optB88-vdW//r2SCAN+rVV10 gives the reaction C2H3O2* → C2H3O* + O* at a full inhibitor layer of acetic acid (bound by AcOH → C2H3O2* + ½ H2; 7.6 per nm²) on clean (0001) facet of Ru (1.57 nm² supercell) (remark: r2SCAN+rVV10 missed its lab check on layers' densities and losses; other bonds change too) an activation energy of 2.79 eV. LAK on r2SCAN geometries gives an In atom (bonded to 6 O at 2.06 to 2.38 Å) in amorphous indium zinc oxide with an atomic In:Zn ratio of 1:1 (quenched sample no. 1, free of defects) (remark: such values missed their lab check, which had only other elements; a learned potential made the glass; the sign means little, as η is near 1) a ¹¹⁵In quadrupolar coupling constant C_Q of -68 MHz. rev-vdW-DF2//r2SCAN+rVV10 gives the etch step (*Ge)2(*GeCl)GeCl + HF(g) → (*Ge)2(*GeCl)GeF + HCl(g) (HF replacing Cl) on chlorine-passivated Ge(100)-2×1 surface with one chlorine atom on each dimer atom (1.28 nm² surface cell) (remark: not checked against measurements) an energy change on adsorption of the intact reactant (negative if bound) of -0.27 eV, a reaction energy ΔEr (free reactants → free products) of 0.38 eV, a reaction energy from separated reactants to adsorbed products of 0.22 eV and an E_des of the gaseous product of 0.16 eV. HISS predicts that a substitutional nitrogen impurity (N_O) in amorphous InGaZnO4 (O site originally coordinated by Ga (1.89 Å), Zn (2.02 Å) and In (2.18 Å), EF at the CBM, referenced to ½N2 and ½O2) (remark: a learned potential made the glass; not checked against measurements, and a related check on crystals missed; one site in one model) has an energy of formation for charge state +1 of 6.43 eV and an energy of formation for charge state -1 of 3.39 eV. scalar-relativistic r2SCAN gives the isolated neutral Ru–Au diatomic system (lowest state identified, spin-unrestricted SCF) a number of excess majority-spin electrons at a distance of 1 Å of 3, a number of excess majority-spin electrons at a distance of 1.1 Å of 3, a number of excess majority-spin electrons at a distance of 1.2 Å of 3, a number of excess majority-spin electrons at a distance of 1.3 Å of 3, a number of excess majority-spin electrons at a distance of 1.4 Å of 3 and a number of excess majority-spin electrons at a distance of 1.5 Å of 3. r2SCAN+rVV10 predicts that a C atom (bonded to 3 H and Al, and to Ir of the surface) of intact adsorbed AlMe2(OiPr) on bare Ir(111) (coverage 0.98 per nm²) (remark: partly dissociated, with a bond stretched by over 18%) has a d_min(C–H) of 1.09 angstrom, a longest C–H bond length of 1.11 angstrom, an internuclear distance of the carbon-aluminum bond of 2.32 angstrom, an adsorbate–surface C–Ir bond length of 2.16 angstrom and a perpendicular height above the outermost heavy atom of the adsorbate-free substrate of 2.3 angstrom. PBEsol predicts that layered hexagonal (held flat) AlN with In on 25% of the cation sites (stress-free, one quasi-random Al36In12N48 cell) (remark: not checked against measurements) has a lattice constant a of 3.399 angstrom and a unit-cell edge c of 4.417 angstrom. a mean-field microkinetic model on r2SCAN+rVV10//rev-vdW-DF2 (worse than guessing on published processes) gives thermal ALD of Ni2Si on Ni-terminated δ-Ni2Si(100) (axes b < a < c) from Ni(EtCp)2, then SiH2Cl2 (doses: 10 Pa for 2 s then 100 Pa for 10 s, with 5 s purges) (remark: this model missed its lab check; growth from the precursor alone may be false; the model has no sink for the precursor's carbon, so any that stays limits growth; some by-products' volatility is assumed; no growth of Ni2Si, with solid SiC favoured; that may be false, as this functional puts deposition too far uphill) a net growth per cycle (GPC) of Ni at 100 °C of 0.00 atoms/nm², a net growth per cycle (GPC) of Si at 100 °C of 0.00 atoms/nm², a net growth per cycle (GPC) of Ni at 300 °C of 0.0050 atoms/nm² and a net growth per cycle (GPC) of Si at 300 °C of 0.010 atoms/nm². HISS predicts that missing O atom with Cl added, near the boundary of amorphous SiO2 on amorphous InGaZnO4 (model 2) (5.7 Å into the a-SiO2 from interface 1) (remark: one site in one model; shallow levels aren't counted) has a q for E_VBM ≤ EF ≤ E_CBM in a-InGaZnO4 of 1 e. r2SCAN+rVV10 gives the reaction MoO2Cl2 → MoO2Cl* + Cl* at a full inhibitor layer of hexanethiol (bound by HexSH → C6H13* + S* + ½ H2; 2.6 per nm²) on clean (110) facet of Mo (1.54 nm² supercell) (remark: not checked against measurements; the inhibitors move aside, over an unknown barrier) an energy of the adsorbed products relative to the separated reactants of -2.59 eV. ωB97M-V//ωB97X-D3(BJ) gives gaseous CF⁻ (anion of: carbon monofluoride) a ground-state spin multiplicity (2S + 1) of 3. r2SCAN+rVV10 predicts that the fcc Cu(111) / one sheet of graphene / hcp Ru(0001) junction (listed from the bottom up, matched at 16:16:13 surface cells, strained by up to 1.8%, each crystal's close-packed rows turned from the last one's by 0° then 14°, taking the sheet's zigzag rows) (remark: the same calculation in r2SCAN missed its lab check; an idealized interface) has a work of adhesion (between the lower Cu and the graphene) of 0.69 J/m² and a work of adhesion (between the graphene and the upper Ru) of 1.07 J/m². ωB97M-V//ωB97X-D3(BJ) gives the gas-phase dissociative ionization e⁻ + PdCp(NH2) → PdCp⁺ + NH2 + 2 e⁻ (remark: not checked against measurements) a thermochemical threshold at 0 K of 9.05 eV. B3LYP-D4/C-PCM gives cleavage of the Si–O bond in Si(CH3)3-OSiH3, a molecular model of low-k organosilicate glass, by the H2PO4⁻ ion in water (extra explicit H2O: 3, etchant: 1 mol/L, pathway: direct, no adduct) (remark: this method missed its lab check) a free energy difference at 25 °C between the two points that fix the ωB97M-V barrier (upper minus lower) of 122.8 kJ/mol. r²SCAN gives the Σ3 (110)/(114)[1-10] asymmetric tilt grain boundary in fluorite NiSi2 (remark: not checked against measurements; the cut leaves faces that lie above the crystal's plain ones) an interfacial work of separation of 2.16 J/m^2. PBEsol predicts that a rutile-based superlattice of TiO2 and HfO2 layered parallel to the (001) plane (space group C2/m, 5 cation layers alternating with 1, stress-free, rutile prototype axes with b ≥ a) (remark: not checked against measurements; the rutile cell can't hold a distortion that may lower it) has an a of 4.638 angstrom, a b of 4.638 angstrom, a cell parameter along the c axis of 2.990 angstrom, a V per formula unit of 32.17 Å^3 and a maximum lattice angle deviation from 90° of 0.6 deg.